DFT results

HfPt2S6 (R-3) was studied in r2SCAN+D3(BJ)-ATM, where its hole mass (harmonic mean over directions) equals 1.111 m_e.
PtTeO4 (I-4) was studied in DFT (PBEsol), where its volume equals 15.0 Å³ per atom.
Within hybrid DFT (HSE06), Al4Pt2MoTi (Pmmm, no. 47) is found to have a volume of 14.9 Å³ per atom.
Within HSEsol, ZrSeH2 (R3m) (on the lattice of ZrSH2) is found to have a calculated band gap of 0.71 eV.